Calculated properties

When a neutral Nb vacancy defect (Vac_Nb) in cubic Nb₆BiSb [Pm-3] (32-atom host supercell) is calculated with DFT (r2SCAN), the average outward displacement of the defect's nearest neighbors is 0.007 angstrom and the greatest distance moved by any host atom is 0.098 angstrom.

We ran DFT (PBEsol) on Mg2Cd2HgS5 [R3m] and found that its effective mass of electrons is 0.13 m₀.

When the (110) surface plane of tetragonal TiRu₂Al [P4/mmm] (film thickness 6.4 Å) is calculated with DFT (r2SCAN), the calculated bandgap energy is 0.00 eV.

When a sheet of MgSn3O4 [Amm2] (1 layer) is calculated with MACE-MPA-0+D3(BJ) (machine-learned potential), the formation energy from the elements is -1.58 eV per atom.

When a two-dimensional (2D) nanosheet of monoclinic HfTaS₂Te₂ [P2/m] (1-layer-thick film) is calculated with PBE+D3(BJ), the mean distance to the closest neighbouring atom is 2.604 angstrom, the distance between the outermost atomic planes is 3.917 angstrom, the unit-cell parameter a is 3.546 angstrom and the cell length b is 6.234 angstrom.

We ran DFT (PBE) on monoclinic InCu₃O₂ [P2] and found that its mean atomic volume is 16.2 Å³ per atom.

We ran DFT (PBE) on monoclinic GeSn₂N₄ [Pm] and found that its formation energy from the elements is 0.27 eV per atom.

When trigonal Ta₆C₂N [P312] is calculated with DFT (PBE), the unit-cell parameter a is 5.379 angstrom and the unit cell dimension c is 4.944 angstrom.

We ran DFT (PBEsol) on orthorhombic Mg₂BeB₂O₆ [Pnn2] and found that its effective mass of electrons is 0.48 m₀.

We ran DFT (PBE) on monoclinic SiGeCO₆ [P2] (remark: doubtful: the cell and its end members may not have kept one structure) and found that its E_mix (ref. Si₂GeO₆ and GeC₂O₆, both C222) is -22.75 meV/atom.

When the (11-20) surface plane of trigonal AlB₂P₂As [P3m1] (film thickness 8.7 Å) is calculated with DFT (PBE), the E_vac − E_CBM is 4.60 eV.

When InAs (F-43m) is measured, the ionisation energy is 5.3 eV (photoemission threshold). When the (10-10) surface plane of wurtzite InAs [P6₃mc] (film thickness 7.5 Å) is calculated with hybrid DFT (HSE06), the IP is 5.30 eV.